First-principles data

When substitutional Sb on the Te site in HgRbCsTe (space group F-43m) (1 out of 8) is calculated with AM05 (remark: doubtful: it includes the strain energy of another functional's geometry), the energy of substitution is 2.33 eV.

We ran r2SCAN meta-GGA on neutral interstitial O in Y8As4PSe3 (space group R-3m) (cell size N_atoms = 32) and found that its density of electronic states g(E) within roughly 0.4 eV on either side of the Fermi level is 0.224 states/eV per atom.

We ran r2SCAN+rVV10 on a KGeVCl6(11-20) slab (space group P312) (6.5 Å thin film) and found that its γ_surf is 0.13 J/m².

When a neutral vacant Zr site (14-fold site) in Sn3AgZr5 (space group P6_3/mcm) (36 atoms per supercell, pure elements as reference) is calculated with r2SCAN meta-GGA, the formation enthalpy is 2.58 eV.

We ran PET-OMat-S (machine-learned potential) on Fe5Pt4Mn (space group P4/m) and found that its mean atomic volume is 13.3 A^3/atom.

When neutral interstitial B in Zn5Ag (space group P-62m) (cell size N_atoms = 36) is calculated with DFT-LDA, the density of electronic states g(E) within roughly 0.4 eV on either side of the Fermi level is 0.225 states/eV per atom.

We ran MACE-MPA-0 (machine-learned potential) on Bi2CoZr2Hf4 (space group Amm2) and found that its mean atomic volume is 21.7 A^3/atom.

We ran r2SCAN+SOC on a Pd2Pt5Mg(100) slab (space group I4/mmm) (5.8 Å thin film) and found that its electron work function is 5.08 eV.

When the (110) surface of TiTaWAl (space group F-43m) (6.7 Å film) is calculated with r2SCAN+SOC, the electron work function is 4.64 eV.

We ran rMS-RPBEl on ScNi2Cu4 (space group I4/mmm) and found that its density of electronic states g(E) within roughly 0.2 eV on either side of the Fermi level is 0.541 states/eV per atom.

When Al5InAs6 (space group P31m) is calculated with GFN1-xTB (tight binding), the Hill-averaged shear modulus GH is 20.80 GPa, the VRH-averaged elastic modulus E is 56.47 GPa, the alloy formation enthalpy from the P63mc parent compounds InAs and AlAs is -151.4 meV/atom, the VRH Poisson's ratio is 0.358, the calculated Vickers hardness (empirical relation) is 3.140 GPa and the vL (polycrystal) is 4.648 km s⁻¹.

When substitutional Ti on the W site in Mo3WZr2 (space group R-3m) (1 out of 4) is calculated with DFT-LDA (remark: doubtful: it includes the strain energy of another functional's geometry), the energy of substitution is -0.05 eV.